Bi substituting for Ti in HfTiSe₃Te [P2₁/m] (1 in 4) was studied in optB86b-vdW (remark: doubtful: it includes the strain energy of another functional's geometry), where its energy of substitution equals 2.93 eV.
Within HSE06, Br substituting for Te in Li₂PdTeO₆ [R3] (1 in 4) (remark: doubtful: it includes the strain energy of another functional's geometry) is found to have an energy of substitution of 7.56 eV.
In substituting for Cd (site 2 of 2) in ordered Mg₀.₄Cd₀.₆S [R-3m] (1 in 9) was studied in PBEsol, where its energy of substitution equals 0.24 eV.
P substituting for B in AlB2-type scandium diboride [P6/mmm] (1 in 16) was studied in LDA (remark: doubtful: it includes the strain energy of another functional's geometry), where its energy of substitution equals -0.47 eV.
Within r2SCAN+SOC, As substituting for Ge (site 4 of 6) in ordered Ge₀.₇₅Si₀.₂₅ [P2₁/m] (1 in 24) is found to have an energy of substitution of 0.52 eV.
Within r2SCAN-L, Pb substituting for Ag (next to 5 Ag and 5 Sc) in Sc₂AuAg₃ [P4mm] (1 in 12) (remark: doubtful: it includes the strain energy of another functional's geometry) is found to have an energy of substitution of 0.32 eV.
Within PBEsol+D3(BJ), Zn substituting for Cu (5-fold site) in Sr₂Cu₃InSn₄ [P-4m2] (1 in 12) (remark: doubtful: it includes the strain energy of another functional's geometry) is found to have an energy of substitution of -0.01 eV.
Sb substituting for Ta in Ba₂TaRuO₆ [Fm-3m] (1 in 4) was studied in MACE-MPA-0 (machine-learned potential), where its energy of substitution equals 6.26 eV.
Within HSE06, Cd substituting for In in Ca₃Pt₈In [R3m] (1 in 4) (remark: doubtful: it includes the strain energy of another functional's geometry) is found to have an energy of substitution of 0.15 eV.
Mg substituting for Cd (site 5 of 5) in Cd₅Zn₂Se₃Te₄ [P1] (1 in 10) was studied in PET-OMat-S (machine-learned potential), where its energy of substitution equals -1.04 eV.
W substituting for Ru (next to 2 Al, 2 Rh, 4 Ru and 6 Ti) in Ti2Ru3RhAl2 [Pmm2] (1 in 12) was studied in PET-OMat-S (machine-learned potential), where its energy of substitution equals 2.26 eV.
Ge substituting for Ga (site 4 of 7) in Ga₇AlP₂Sb₆ [Cm] (1 in 21) was studied in PBEsol, where its energy of substitution equals 1.06 eV.